DFT results

Task: estimate the rev-vdW-DF2 result for CH₃OH coadsorbed with acac on Ir(111) (acac preadsorbed at 1.9 nm⁻²) (1.61 nm² cell, acac: acetylacetonate).
Answer: net charge of the adsorbed species by Bader analysis 0.07 e, work-function difference between the surface with and without the adsorbate -0.22 eV and ω_max of the adsorbate (harmonic) 3028 cm-1

Q: What does rev-vdW-DF2 give for MoCl₅ adsorbed on NH-precovered Mo(321) with 10.8 NH per nm² (cell cross-section 1.11 nm^2) (remark: the layer rearranges into a higher form than its reference, and a lower one may exist)?
A: The net charge of the adsorbed species by Bader analysis is -1.74 e, the work-function difference between the surface with and without the adsorbate is 2.12 eV and the ω_max of the adsorbate (harmonic) is 316 cm-1.